Simulation summary

Q: What does r2SCAN+U give for PuYRa2O6 in Fm-3m?
A: The O NQR frequency ν_NQR (highest line) is 0.209 MHz.